ThGeO4 [I41/amd] by r²SCAN's bands fitted to HSE06's (with spin-orbit coupling) -> band gap of the bands used, in HSE06 with spin-orbit coupling 5.73 eV
AgCdInS3 [Cm] by r²SCAN's bands fitted to HSE06's (with spin-orbit coupling) -> band gap of the bands used, in HSE06 with spin-orbit coupling 1.25 eV
CsGaS2-mC16 [C2/c] by r²SCAN's bands fitted to HSE06's (with spin-orbit coupling) -> band gap of the bands used, in HSE06 with spin-orbit coupling 4.23 eV
monoclinic Cu2CdSiTe2Se2 [C2, monoclinic], temperature: 600, bands: hse06, carriers: electrons, doping: 19 by r²SCAN's bands fitted to HSE06's (with spin-orbit coupling) -> band gap of the bands used, in HSE06 with spin-orbit coupling 1.23 eV
tetragonal KGe [I41/acd, tetragonal] by r²SCAN's bands fitted to HSE06's (with spin-orbit coupling) -> band gap of the bands used, in HSE06 with spin-orbit coupling 1.48 eV
beta-LiGaO2 by r²SCAN's bands fitted to HSE06's (with spin-orbit coupling) -> band gap of the bands used, in HSE06 with spin-orbit coupling 5.09 eV
rhombohedral Y3ScO6 [R-3, rhombohedral] by r²SCAN's bands fitted to HSE06's (with spin-orbit coupling) -> band gap of the bands used, in HSE06 with spin-orbit coupling 6.24 eV
Cu2CdSiSe3S [Cm] by r²SCAN's bands fitted to HSE06's (with spin-orbit coupling) -> band gap of the bands used, in HSE06 with spin-orbit coupling 1.65 eV
CdSnO3 [Pnma] by r²SCAN's bands fitted to HSE06's (with spin-orbit coupling) -> band gap of the bands used, in HSE06 with spin-orbit coupling 2.57 eV
rhombohedral HgIn4P4S [R3m, rhombohedral] by r²SCAN's bands fitted to HSE06's (with spin-orbit coupling) -> band gap of the bands used, in HSE06 with spin-orbit coupling 1.12 eV
orthorhombic ordered GeSe0.5S0.5 [Pmc21, orthorhombic] by r²SCAN's bands fitted to HSE06's (with spin-orbit coupling) -> band gap of the bands used, in HSE06 with spin-orbit coupling 1.51 eV
Mg3CdO4 [Pmn21] by r²SCAN's bands fitted to HSE06's (with spin-orbit coupling) -> band gap of the bands used, in HSE06 with spin-orbit coupling 3.74 eV
orthorhombic ZnGeAsP [I212121, orthorhombic] by r²SCAN's bands fitted to HSE06's (with spin-orbit coupling) -> band gap of the bands used, in HSE06 with spin-orbit coupling 1.60 eV
stillwellite-type BaBAsO5 by r²SCAN's bands fitted to HSE06's (with spin-orbit coupling) -> band gap of the bands used, in HSE06 with spin-orbit coupling 5.87 eV
tetragonal Ag2BeGeSe4 [I-4, tetragonal] by r²SCAN's bands fitted to HSE06's (with spin-orbit coupling) -> band gap of the bands used, in HSE06 with spin-orbit coupling 1.63 eV
NaCuSe2 [Pnnm] by r²SCAN's bands fitted to HSE06's (with spin-orbit coupling) -> band gap of the bands used, in HSE06 with spin-orbit coupling 0.79 eV
orthorhombic HgGeN2 [Pna21, orthorhombic] by r²SCAN's bands fitted to HSE06's (with spin-orbit coupling) -> band gap of the bands used, in HSE06 with spin-orbit coupling 1.15 eV
Mg2ZnTe3 [Cc] by r²SCAN's bands fitted to HSE06's (with spin-orbit coupling) -> band gap of the bands used, in HSE06 with spin-orbit coupling 2.64 eV
tetragonal ordered MgSe0.2S0.8 [I4/mmm, tetragonal] by r²SCAN's bands fitted to HSE06's (with spin-orbit coupling) -> band gap of the bands used, in HSE06 with spin-orbit coupling 3.44 eV
Mg2VN3 [Cmc21] by r²SCAN's bands fitted to HSE06's (with spin-orbit coupling) -> band gap of the bands used, in HSE06 with spin-orbit coupling 3.04 eV
kesterite Cu2ZnGeS4 [I-4, tetragonal], temperature: 600, bands: hse06, carriers: electrons, doping: 19 by r²SCAN's bands fitted to HSE06's (with spin-orbit coupling) -> band gap of the bands used, in HSE06 with spin-orbit coupling 2.00 eV
monoclinic Cu2MgSiSe2S2 [C2, monoclinic] by r²SCAN's bands fitted to HSE06's (with spin-orbit coupling) -> band gap of the bands used, in HSE06 with spin-orbit coupling 2.46 eV
tetragonal BeSnSb2 [I-42d, tetragonal] by r²SCAN's bands fitted to HSE06's (with spin-orbit coupling) -> band gap of the bands used, in HSE06 with spin-orbit coupling 0.28 eV
LaAgOS [P4/nmm] by r²SCAN's bands fitted to HSE06's (with spin-orbit coupling) -> band gap of the bands used, in HSE06 with spin-orbit coupling 2.35 eV